Computed values

Compound; Symmetry; System; Functional; Result
LiCuF4; I4_1md, No. 109; -; DFT (r2SCAN); formation enthalpy -2.2 eV/atom
YRu3P2; P6/mmm, No. 191; -; DFT (r2SCAN); "mass density 8.12 g/cm3; ΔE vs. competing phases 147 meV/atom; cohesive energy 5.80 eV/atom; DOS(EF) 0.44 per eV per atom"
Mo6Sb11Te3; Imm2, No. 44; -; DFT (PBE); mean atomic volume 23 Å^3/atom
SiO2N; Fdd2, No. 43; -; DFT (r2SCAN); "mass density 2.00 g/cm3; ΔE vs. competing phases 13 meV/atom; cohesive energy 6.04 eV/atom"
Ti2ReO6; P4_2/mnm, No. 136; -; DFT (r2SCAN); "mass density 6.59 g/cm3; cohesive energy 6.43 eV/atom; DOS(EF) 0.155 per eV per atom"
CaMgAl; Imma; no spin; DFT (r2SCAN); mean atomic volume 24 Å^3/atom
CsK2Zn3As3; P-62m, No. 189; -; HSEsol; formation enthalpy -0.5 eV/atom
TeI2Br2; P-1; -; r²SCAN+rVV10; theoretical minimum direct band gap 1.96 eV